Calculated properties

We ran PBE on alpha-tungsten silicide(1 1 0) surface (thickness t = 11.3 Å) and found that its density of states within about 0.2 eV of the Fermi level is 0.472 states/eV per atom.